Computed values

Compound & Space group & System & Theory & Result \\
\hline
CdSnPAs & I212121 & -2% biaxial strain in the (100) plane & PET-OMAD-S (machine-learned potential) & energy relative to the unstrained structure 5.085 meV atom⁻¹; average in-plane stress (tensile positive) -1.562 GPa \\
CdAs$_2$ & I4$_1$22 & +1.6% uniaxial strain parallel to [001] & PBEsol & energy relative to the unstrained structure 1.166 meV atom⁻¹; uniaxial normal stress (compression negative) 0.953 GPa \\
palmierite-type Ba3Nb2O8 & R-3m & -2% biaxial strain in the (10-10) plane & r2SCAN+rVV10 & energy relative to the unstrained structure 6.801 meV atom⁻¹; average in-plane stress (tensile positive) -3.242 GPa \\
scheelite ScVO$_4$ & - & ε$_{biax}$ = -1.5% in the (001) plane & PBEsol & energy relative to the unstrained structure 5.153 meV atom⁻¹; average in-plane stress (tensile positive) -5.469 GPa \\
BaPdO$_3$ & P6$_3$mc & -2.4% uniaxial strain parallel to [11-20] & r2SCAN & energy relative to the unstrained structure 3.134 meV atom⁻¹; uniaxial normal stress (compression negative) -2.841 GPa \\
InSbSeTe2 & C2/m & +1% uniaxial strain along [010] & HSE06+D3(BJ) & energy relative to the unstrained structure 0.517 meV atom⁻¹; uniaxial normal stress (compression negative) 0.606 GPa \\
SrCa$_2$Ga$_4$ & Immm & ε$_{biax}$ = +2.4% in the (001) plane & PET-OMAD-S (machine-learned potential) & energy relative to the unstrained structure 6.667 meV atom⁻¹; average in-plane stress (tensile positive) 1.706 GPa \\
dolomite (CaMgC$_2$O$_6$) & - & +1.5% uniaxial strain parallel to [0001] & r2SCAN & energy relative to the unstrained structure 0.491 meV atom⁻¹; uniaxial normal stress (compression negative) 1.326 GPa \\
SrGaN & P4/nmm & -3% uniaxial deformation along [100], cell otherwise fixed & MACE-MPA-0 (machine-learned potential) & energy relative to the unstrained structure 4.923 meV atom⁻¹; uniaxial normal stress (compression negative) -2.791 GPa \\
In2AlGaSe4 & P1 & -0.8% biaxial strain in the (001) plane & PET-MAD-S 1.6 (machine-learned potential) & energy relative to the unstrained structure 0.583 meV atom⁻¹; average in-plane stress (tensile positive) -0.423 GPa \\
ordered Rb$_{0.5}$Li$_{0.5}$Br & Immm & +1.5% uniaxial strain parallel to [100] & r2SCAN & energy relative to the unstrained structure 0.508 meV atom⁻¹; uniaxial normal stress (compression negative) 0.343 GPa \\
wurtzite SiGe & P63mc & +2.4% shear strain between [11-20] and [0001] & GFN1-xTB (tight binding) & energy relative to the unstrained structure 1.230 meV atom⁻¹; stress in shear 0.709 GPa \\
beta-PbO2 & P42/mnm & -0.75% uniaxial strain along [100] & PBEsol & energy relative to the unstrained structure 0.131 meV atom⁻¹; uniaxial normal stress (compression negative) -0.405 GPa \\
trigonal Se & P3$_1$21 & +1.12% [0001]/[1-100] shear strain & PET-MAD-S 1.6+D3(BJ) (machine-learned potential) & energy relative to the unstrained structure 0.186 meV atom⁻¹; stress in shear 0.174 GPa \\
MgMoN$_2$ & P6$_3$/mmc & -1% uniaxial strain parallel to [0001] & AM05 & energy relative to the unstrained structure 1.664 meV atom⁻¹; uniaxial normal stress (compression negative) -5.244 GPa \\
Y2CN2O2 & P-3m1 & +2.25% shear strain between [11-20] and [1-100] & PBEsol & energy relative to the unstrained structure 1.046 meV atom⁻¹; stress in shear 1.089 GPa \\